Computed values

DFT-r2SCAN gives the Hᵢ (q = 0) defect in rhombohedral VRuCoSi₃ (vanadium ruthenium cobalt silicide) (space group R3m) (24-atom cell) an average DOS within approximately ±0.4 eV of the Fermi level of 0.492 states/eV per atom.

DFT (LDA) gives the B_C defect (next to 5 Al) in rhombohedral Al₄Zr₂C₅ (aluminum zirconium carbide) (space group R-3m) (1 in 15) an average DOS within approximately ±0.4 eV of the Fermi level of 0.220 states/eV per atom.

DFT-HSE06 predicts that the Pdᵢ (q = 0) defect in tetragonal Zr₂Pt₃PdSi₄ (zirconium platinum palladium silicide) (space group P-4m2) (40-atom cell) has an average DOS within approximately ±0.4 eV of the Fermi level of 0.308 states/eV per atom.

mBEEF predicts that tetragonal V₅S₄ (vanadium sulfide) (space group I4/m) has an average DOS within approximately ±0.4 eV of the Fermi level of 0.587 states/eV per atom.

r²SCAN+SOC predicts that the V_Sc (q = 0) defect (15-fold site) in hexagonal Sc₅As₃ (scandium arsenide) (space group P6₃/mcm) (48-atom cell) has an average DOS within approximately ±0.4 eV of the Fermi level of 0.723 states/eV per atom.

optB88-vdW predicts that monoclinic Pd₃Pt₂NiGe₃ (palladium platinum nickel germanide) (space group Pm) has an average DOS within approximately ±0.4 eV of the Fermi level of 0.272 states/eV per atom.

DFT-HSE06 gives the Mg_Ga (q = 0) defect in triclinic Mg-Au-Ga compound MgAu₈Ga₂ (space group P-1) (33-atom cell) an average DOS within approximately ±0.4 eV of the Fermi level of 0.205 states/eV per atom.

DFT-r2SCAN predicts that tetragonal La-Pd-In-Ga compound LaPdIn₄Ga₂ (space group P4/mmm) has an average DOS within approximately ±0.4 eV of the Fermi level of 0.294 states/eV per atom.